Simulation summary

| compound | system | method | remark | initial-state Si 2p binding-energy shift from the perfect crystal (mean over 3 atoms 2.5 Å from the defect's centre) [eV] | initial-state Si 2p binding-energy shift from the perfect crystal (mean over 3 atoms 3.3 Å from the defect's centre) [eV] | initial-state Si 2p binding-energy shift from the perfect crystal (mean over 5 atoms 3.8 Å from the defect's centre) [eV] | initial-state Si 2p binding-energy shift from the perfect crystal (mean over 3 atoms 4.6 Å from the defect's centre) [eV] |
|---|---|---|---|---|---|---|---|
| c-Si | complex formed by a N substitutional and a Se substitutional, q = +1 | r2SCAN meta-GGA | such values missed their lab check; one k-point can split like atoms by about 0.3 eV; the frozen core may make Si's shifts 10 to 20% too large | 1.07 | 1.00 | 0.38 | 0.06 |